First-principles data

C4H8Cl2N8Zn (#14) was studied in r2SCAN+D3(BJ), where its minimum first-shell coordination distance d_min of Cl equals 2.238 Å and its longest Cl bond length in the first coordination shell equals 2.601 Å.